Within TM, the (010) surface plane of CaMnF6 in C2/m (14.3 Å thick film) (remark: doubtful: it includes the strain energy of another functional's geometry) is found to have a surface energy of 0.63 J/m2. The (11-20) surface plane of ordered Hf0.5Ti0.5N in P63/mmc (4.6 Å thick film) was studied in optB88-vdW (remark: doubtful: it includes the strain energy of another functional's geometry), where its surface energy equals 2.90 J/m2. The (010) surface plane of Pt7Cu5 in C2/m (12.1 Å thick film) was studied in DFT-r2SCAN, where its surface energy equals 2.12 J/m2. The (100) surface plane of Ta5Pt in Cmmm (10.0 Å thick film) was studied in r²SCAN+SOC (remark: doubtful: it includes the strain energy of another functional's geometry), where its surface energy equals 3.04 J/m2. The (101) surface of La4YSn3 in I4/mcm (11.1 Å film) was studied in DFT-HSE06 (remark: doubtful: it includes the strain energy of another functional's geometry), where its surface energy equals 0.89 J/m2. Within DFT-PBEsol, the (001) surface of LaRuSn in C2/m (5.0 Å film) is found to have a surface energy of 0.79 J/m2. The (110) surface plane of ordered W0.5Mo0.5Ge2 in P4/mmm (11.7 Å thick film) was studied in PET-OMAD-S (machine-learned potential), where its surface energy equals 1.64 J/m2. Within DFT-HSE06, the (101) surface plane of NiBi4 in P4/nbm (9.0 Å thick film) (remark: doubtful: it includes the strain energy of another functional's geometry) is found to have a surface energy of 0.32 J/m2. The (001) surface plane of MgIn8 in I4/mmm (4.9 Å thick film) was studied in DFT-HSE06, where its surface energy equals 0.46 J/m2. The (10-10) surface plane of La2Zn3Al6 in P-62m (13.4 Å thick film) was studied in DFT-HSE06 (remark: doubtful: it includes the strain energy of another functional's geometry), where its surface energy equals 1.35 J/m2. The (11-20) surface plane of Nb4ZnSnC2 in P-6m2 (7.9 Å thick film) was studied in DFT-HSE06 (remark: doubtful: it includes the strain energy of another functional's geometry), where its surface energy equals 2.31 J/m2. Within HISS, the (001) surface plane of Ti4Mo in P21/m (8.0 Å thick film) (remark: doubtful: it includes the strain energy of another functional's geometry) is found to have a surface energy of 1.92 J/m2. Within PET-OMat-S (machine-learned potential), the (010) surface plane of InSn5 in Cmmm (14.4 Å thick film) is found to have a surface energy of 0.27 J/m2. Within DFT-r2SCAN, the (100) surface of Cu2CdSiS4 in I-42m (5.4 Å film) is found to have a surface energy of 0.82 J/m2. Within HISS, the (100) surface plane of Fe5Ir in Cmmm (6.1 Å thick film) (remark: doubtful: it includes the strain energy of another functional's geometry) is found to have a surface energy of 2.05 J/m2. Within SevenNet-l3i5 (machine-learned potential), the (100) surface plane of Tl2TiO3 in Pnma (6.3 Å thick film) is found to have a surface energy of 0.20 J/m2. Within DFT-PBEsol, the (100) surface plane of dinickel silicide (Ni2Si) in P4/nmm (5.1 Å thick film) is found to have a surface energy of 2.18 J/m2. The (100) surface of Mn4RhCo3 in I4/mmm (6.1 Å film) was studied in DFT-HSE06 (remark: doubtful: it includes the strain energy of another functional's geometry), where its surface energy equals 1.27 J/m2. The (110) surface plane of ordered Ba0.5Ca1.5Ge in Pmc21 (8.6 Å thick film) was studied in DFT-PBEsol, where its surface energy equals 0.70 J/m2. The (100) surface plane of ordered MgS0.8Se0.2 in I4/mmm (7.4 Å thick film) was studied in DFT-r2SCAN, where its surface energy equals 0.90 J/m2. Within DFT (LDA), the (001) surface of C54 TiGe2 in Fddd (8.7 Å film) (remark: doubtful: it includes the strain energy of another functional's geometry) is found to have a surface energy of 1.92 J/m2. Within SOGGA, the (10-11) surface plane of dibarium nitride (Ba2N) in R-3m (16.8 Å thick film) is found to have a surface energy of 0.31 J/m2. Within DFT (LDA), the (110) surface plane of RuCoNi in I4mm (10.8 Å thick film) (remark: doubtful: it includes the strain energy of another functional's geometry) is found to have a surface energy of 3.40 J/m2. Within DFT-r2SCAN, the (11-20) surface plane of Nb4NiInC2 in P-6m2 (6.2 Å thick film) is found to have a surface energy of 2.31 J/m2.